DFT results

formula; space group; case; method; remark; result; lab value
orthorhombic strontium zirconium trioxide; Pnma, #62; (001) face, terminated by 2 O over O; DFT-r2SCAN; -; surface energy σ 1.32 J m-2; -
vanadium(II) sulfide (VS); Cmcm, #63; -; DFT-r2SCAN; -; "energy above hull (E_hull) 0.0 meV atom⁻¹; E_coh 5.13 eV/atom; density ρ 4.40 g/cm^3"; VS (phase not stated): density = 4.89 g/cm³ (specific gravity)
lanthanum manganese oxide LaMn₇O₁₂; Im3̄, #204; (110) face, terminated by 2 O over O and, on the other side, terminated by 2 O over Mn₄O₂; DFT-r2SCAN; -; "mean surface excess energy per unit area 1.16 J m-2; mean surface stress (fxx + fyy)/2 (tension positive) 3.3 N/m"; -
CdGeAsP; I212121; O on As's site; DFT-HSE06; -; "ε(1-/1+) − Ev 0.60 eV; Ec − ε(1-/1+) 0.46 eV"; -
AgCuHgSnTe₄; I4̄, #82; (112) face, terminated by Te over 3 Te and, on the other side, terminated by AgCuHgSn over 3 Te; r2SCAN+rVV10; -; "mean surface excess energy per unit area 0.44 J m-2; mean surface stress (fxx + fyy)/2 (tension positive) 0.4 N/m"; -
Ca3Au3In; Pnma; (001) surface, ending in CaAu over Au; DFT-r2SCAN; -; "vertical relaxation of surface gold (negative towards the centre of the slab) -0.04 angstrom; vertical relaxation of surface calcium (negative towards the centre of the slab) -0.17 angstrom"; -
rock-salt CaO; Fm-3m; O vacancy, in the growth that favours it most; r2SCAN with HSE06 band edges; further charges may be stable; "E_f(q = +2, EF = E_VBM) -5.13 eV; E_f(q = +1, EF = E_VBM) -3.00 eV; E_f(q = 0, EF = E_VBM) 0.92 eV"; -
Zn₃Se₂S; Cc, #9; S self-interstitial, in the growth regime where the defect forms most readily; r2SCAN with HSE06 band edges; further charges may be stable; defect formation energy with EF halfway between the VBM and CBM 2.47 eV; -